Simulation summary

| Crystal | Functional | Remark | Result |
|---|---|---|---|
| Σ59 (553)[1-10] symmetric tilt grain boundary in bcc W | r²SCAN | this method missed its lab check | γ_GB 2.872 J m-2; grain-boundary free volume per unit area 0.30 Å |
| symmetric Σ17 [001] tilt boundary on (410) in RuAl with the CsCl structure | PBEsol | not checked against measurements; a lower structure may exist | γ_GB 1.477 J m-2 |
| Σ5 (310)[001] symmetric tilt grain boundary in rock-salt TiC | PBEsol | not checked against measurements | γ_GB 2.625 J m-2 |
| Σ = 3 (771)/(113) asymmetrical tilt boundary about [1-10] in silicon with the diamond cubic structure | PBEsol | not checked against measurements | γ_GB 0.311 J m-2 |
| the asymmetric 51.7° grain boundary (6 -8 5)/(2 0 -1) (Σ25) in bcc Mo | RPBE | not checked against measurements | γ_GB 1.81 J m-2 |
| (012) TB in monoclinic HfO2 | HSE06 | not checked against measurements; a lower structure may exist; may depend on the cell's size; the boundary is a wide layer | γ_GB 1.518 J m-2 |
| Σ21 (4-21)[11-2] symmetric tilt grain boundary in fluorite CoSi2 | r²SCAN | not checked against measurements; may depend on the cell's size | γ_GB 1.268 J m-2; interface excess volume per area 0.23 Å |
| (11-26) symmetric tilt grain boundary about the [1-100] axis in hcp Ru | r²SCAN | this method missed its lab check | γ_GB 1.918 J m-2; interface excess volume per area 0.27 Å |
| Σ11(441)/(-2-25)[1-10] asymmetric tilt GB in fcc Al | RPBE | the same calculation in r2SCAN missed its lab check; a lower structure may exist | γ_GB 0.400 J m-2 |
| (-6 6 5)//(-7 7 1) asymmetric tilt boundary between CsCl-type NiAl grains misoriented by 24.7° about [110] | RPBE | not checked against measurements; a lower structure may exist | γ_GB 1.14 J m-2 |
| the Σ5 (430)/(100)[001] asymmetric tilt grain boundary in fluorite NiSi2 | PBEsol | not checked against measurements | γ_GB 1.018 J m-2 |
| the Σ75 (7-51)[11-2] symmetric tilt grain boundary in rock-salt TiN | RPBE | not checked against measurements | γ_GB 2.008 J m-2 |
| fcc rhodium bicrystal with a Σ3 [1-10] asymmetric tilt boundary joining (7 7 -11) and (-5 -5 13) planes | PBEsol | the same calculation in r2SCAN missed its lab check | γ_GB 1.278 J m-2 |
| Σ7 (41-50)[0001] symmetric tilt grain boundary in hcp Zr | PBEsol | the same calculation in r2SCAN missed its lab check; a lower structure may exist; may depend on the cell's size; the boundary is a wide layer | γ_GB 0.451 J m-2 |
| (31-40)[0001] Σ13 symmetric tilt GB in AlB2-structured TiB2 | r²SCAN | not checked against measurements | γ_GB 2.847 J m-2; grain-boundary free volume per unit area 0.11 Å |
| Σ9 (552)/(-1-12)[1-10] asymmetric tilt grain boundary in CsCl-type IrAl | RPBE | not checked against measurements | γ_GB 1.391 J m-2 |